DFT results

| Crystal | Symmetry | System | Theory | Remark | Result |
|---|---|---|---|---|---|
| Sr$_{2}$RhCoSi$_{2}$ | P-4m2 | - | PET-OMat-S (machine-learned potential) | without LO-TO splitting | highest-frequency Γ mode without LO–TO splitting 386 cm-1 |
| CuAlSnSe$_{4}$ | Imma | - | hybrid DFT (HSE06) | - | conduction-band effective mass 0.15 m₀ |
| Na$_{4}$BaAs$_{2}$ | R-3m | ε$_{biax}$ = +2% in the (10-10) plane | DFT (PBEsol) | - | orientationally averaged effective hole mass (harmonic average) 0.205 m₀; strain energy 3.442 meV atom⁻¹; mean in-plane stress σ$_{∥}$ (positive = tensile) 1.026 GPa |
| BaLaTi$_{2}$S$_{5}$ | P4/mmm | - | DFT (r2SCAN) | - | atomic volume 22.1 Å³/atom |
| U$_{2}$Rh$_{2}$Ga | P4/mbm | - | rMS-RPBEl | - | net magnetization 0.49 μB/atom |
| ordered Ti$_{3}$Te$_{0.5}$S$_{0.5}$ | Amm2 | Amm2 site ordering, fraction of unlike pairs = 67% | r²SCAN+rVV10 | - | E$_{f}$ -0.65 eV/atom |
| RbKCu$_{2}$F$_{6}$ | I422 | P = 4 GPa | DFT (r2SCAN) | - | atomic volume 12.7 Å³/atom |
| HfTaVN$_{3}$ | P3m1 | - | DFT (r2SCAN) | - | atomic volume 10.3 Å³/atom |